DFT results

- TaMoS3Se (P3m1, #156): PBE near-Fermi-level density of states (DOS, window half-width ≈ 0.2 eV) 0.410 states/eV per atom
- Co2ZrSnH6 (Amm2): r2SCAN near-Fermi-level density of states (DOS, window half-width ≈ 0.2 eV) 0.160 states/eV per atom, spin polarization around the Fermi energy 32.30 %, largest atomic spin magnetic moment 1.395 μ_B
- LaZnSbS (P4/nmm, #129), under biaxial strain of -4.5% in the (100) plane: r2SCAN+rVV10 (remark: doubtful) near-Fermi-level density of states (DOS, window half-width ≈ 0.2 eV) 0.068 states/eV per atom
- 1T-TiTe2 (P-3m1), at 4 GPa: optB88-vdW near-Fermi-level density of states (DOS, window half-width ≈ 0.2 eV) 0.459 states/eV per atom, avg. Fermi velocity v_F 4.910 10⁵ m/s
- CuC6 (P6/mmm, #191): PBEsol near-Fermi-level density of states (DOS, window half-width ≈ 0.2 eV) 0.260 states/eV per atom
- HfZr2N3 (Immm, #71), under biaxial strain of +2% in the (100) plane: PBEsol near-Fermi-level density of states (DOS, window half-width ≈ 0.2 eV) 0.325 states/eV per atom, E_strained − E_unstrained 15.14 meV/atom, mean in-plane stress (negative in compression) 9.898 GPa
- Ta2NbPN2 (Pm): revTPSS near-Fermi-level density of states (DOS, window half-width ≈ 0.2 eV) 0.230 states/eV per atom
- Hf2CrN3 (P-3m1, #164): PBEsol (remark: not the ground state) near-Fermi-level density of states (DOS, window half-width ≈ 0.2 eV) 0.330 states/eV per atom, spin polarization around the Fermi energy -7.88 %, largest atomic spin magnetic moment 1.913 μ_B
- NbMoSe4, free-standing 2D crystal, under an in-plane biaxial strain of -1.6%: PBE near-Fermi-level density of states (DOS, window half-width ≈ 0.2 eV) 0.718 states/eV per atom, E_strained − E_unstrained 6.560 meV/atom, average in-plane stress (tensile positive) -1.796 N/m
- Sn7Ge (P-43m), -0.75% biaxial strain in the (110) plane: r2SCAN near-Fermi-level density of states (DOS, window half-width ≈ 0.2 eV) 0.053 states/eV per atom
- Sn2Si3C4Ge (R3m, #160), under biaxial strain of +0.5% in the (0001) plane: LDA near-Fermi-level density of states (DOS, window half-width ≈ 0.2 eV) 0.094 states/eV per atom, E_strained − E_unstrained 0.742 meV/atom, mean in-plane stress (negative in compression) 1.708 GPa
- Pt2NiCu3 (P-3m1, #164), under biaxial strain of +2% in the (0001) plane: LDA near-Fermi-level density of states (DOS, window half-width ≈ 0.2 eV) 0.912 states/eV per atom, spin polarization around the Fermi energy -49.55 %, largest atomic spin magnetic moment 0.713 μ_B